Calculations on Sc2Fe3Ir (#194) with Meep, on r²SCAN yield a wire-grid extinction ratio at 365 nm of 32.7 dB and a wire-grid transmittance at 365 nm of 66 %.

Calculations on Fe13Zn3 (Amm2) with Meep, on r²SCAN yield a wire-grid extinction ratio at 365 nm of 29.0 dB and a wire-grid transmittance at 365 nm of 66 %.

With Meep, on r²SCAN+rVV10, we obtain for Ca2InN (#63) a wire-grid extinction ratio at 365 nm of 20.4 dB and a wire-grid transmittance at 365 nm of 64 %.

Calculations on Gd3BiO3 (#12) with Meep, on r²SCAN with the gap of HSE06 yield a wire-grid extinction ratio at 365 nm of 19.4 dB and a wire-grid transmittance at 365 nm of 69 %.

With Meep, on r²SCAN, we obtain for NbGeAs (#129) a wire-grid extinction ratio at 365 nm of 52.1 dB and a wire-grid transmittance at 365 nm of 56 %.

Calculations on Co3PdO6 (#10) (gap: own, wavelength: 365, period: 100, width: 30, height: 150) with Meep, on r²SCAN yield a wire-grid extinction ratio at 365 nm of 19.6 dB and a wire-grid transmittance at 365 nm of 67 %.

With Meep, on r²SCAN, we obtain for SmCuAl (#189) a wire-grid extinction ratio at 365 nm of 27.8 dB and a wire-grid transmittance at 365 nm of 66 %.

With Meep, on r²SCAN, we obtain for Mn8Ge (#69) a wire-grid extinction ratio at 365 nm of 28.3 dB and a wire-grid transmittance at 365 nm of 66 %.

Calculations on Hf2CuSi4 (#63) with Meep, on r²SCAN yield a wire-grid extinction ratio at 365 nm of 35.9 dB and a wire-grid transmittance at 365 nm of 64 %.

With Meep, on r²SCAN, we obtain for Sc2CoGeSi (#12) a wire-grid extinction ratio at 365 nm of 26.7 dB and a wire-grid transmittance at 365 nm of 65 %.

With Meep, on r²SCAN, we obtain for ScCo3B2 (#191) a wire-grid extinction ratio at 365 nm of 27.9 dB and a wire-grid transmittance at 365 nm of 65 %.

Calculations on RhTh3Te2 (#12) with Meep, on r²SCAN+rVV10 yield a wire-grid extinction ratio at 365 nm of 29.6 dB and a wire-grid transmittance at 365 nm of 65 %.

Calculations on Hf3Al3C5 (#194) with Meep, on r²SCAN yield a wire-grid extinction ratio at 365 nm of 19.2 dB and a wire-grid transmittance at 365 nm of 71 %.

Calculations on Cu23Sn6 (Fm-3m) with Meep, on r²SCAN yield a wire-grid extinction ratio at 365 nm of 26.0 dB and a wire-grid transmittance at 365 nm of 68 %.

With Meep, on r²SCAN, we obtain for La6TbTe8 (#225) a wire-grid extinction ratio at 365 nm of 11.1 dB and a wire-grid transmittance at 365 nm of 77 %.

With Meep, on r²SCAN+U with the gap of HSE06, we obtain for Ti2V4O9 (#165) a wire-grid extinction ratio at 365 nm of 2.1 dB and a wire-grid transmittance at 365 nm of 81 %.

Calculations on Pd5GeSb (#185) (gap: HSE06, wavelength: 365, period: 100, width: 30, height: 150) with an index that was given by hand (remark: with an index that was given by hand) yield a wire-grid extinction ratio at 365 nm of 24.0 dB, a wire-grid transmittance at 365 nm of 65 %, a film's refractive index n at 365 nm of 2.08 and a film's extinction coefficient k at 365 nm of 2.40.

Calculations on Pd3As (#82) with Meep, on r²SCAN yield a wire-grid extinction ratio at 365 nm of 24.9 dB and a wire-grid transmittance at 365 nm of 65 %.

With Meep, on r²SCAN+rVV10, we obtain for Pt7Cu5 (Pmm2) a wire-grid extinction ratio at 365 nm of 24.1 dB and a wire-grid transmittance at 365 nm of 67 %.

With Meep, on r²SCAN, we obtain for Rb3Ag2F6 (#139) a wire-grid extinction ratio at 365 nm of 0.1 dB and a wire-grid transmittance at 365 nm of 95 %.

With Meep, on r²SCAN, we obtain for Sc2HfN3 (#12) a wire-grid extinction ratio at 365 nm of 8.4 dB and a wire-grid transmittance at 365 nm of 80 %.

With Meep, on r²SCAN, we obtain for Ta3AlC2 MAX phase a wire-grid extinction ratio at 365 nm of 35.0 dB and a wire-grid transmittance at 365 nm of 65 %.

With Meep, on r²SCAN, we obtain for Pd4Ge (P-421c) a wire-grid extinction ratio at 365 nm of 21.1 dB and a wire-grid transmittance at 365 nm of 64 %.

Calculations on TiNb3S6 (#182) with Meep, on r²SCAN yield a wire-grid extinction ratio at 365 nm of 25.6 dB and a wire-grid transmittance at 365 nm of 67 %.

With Meep, on r²SCAN, we obtain for TiNb2C3 (#12) a wire-grid extinction ratio at 365 nm of 50.3 dB and a wire-grid transmittance at 365 nm of 60 %.

Calculations on Rb2Mg5Ga3 (I4/mmm) with Meep, on r²SCAN yield a wire-grid extinction ratio at 365 nm of 26.6 dB and a wire-grid transmittance at 365 nm of 73 %.

With Meep, on r²SCAN+U with the gap of HSE06, we obtain for Ni37O40 (I4/mmm) (gap: HSE06, wavelength: 365, period: 100, width: 30, height: 150) a wire-grid extinction ratio at 365 nm of 5.6 dB and a wire-grid transmittance at 365 nm of 85 %.

With Meep, on r²SCAN, we obtain for Pr4Te3Se (R-3m) a wire-grid extinction ratio at 365 nm of 9.2 dB and a wire-grid transmittance at 365 nm of 78 %.

Calculations on orthorhombic Cr2Mo3O12 with Meep, on r²SCAN+U with the gap of HSE06 yield a wire-grid extinction ratio at 365 nm of 0.0 dB and a wire-grid transmittance at 365 nm of 96 %.

With Meep, on r²SCAN, we obtain for Ti2SnN (P63/mmc) a wire-grid extinction ratio at 365 nm of 29.7 dB and a wire-grid transmittance at 365 nm of 65 %.

With Meep, on r²SCAN+rVV10, we obtain for BiSc3Te2 (Immm) a wire-grid extinction ratio at 365 nm of 22.3 dB and a wire-grid transmittance at 365 nm of 67 %.

With Meep, on PBEsol, we obtain for MgTiIn2 (#123) (gap: HSE06, wavelength: 365, period: 100, width: 30, height: 150) a wire-grid extinction ratio at 365 nm of 41.3 dB and a wire-grid transmittance at 365 nm of 64 %.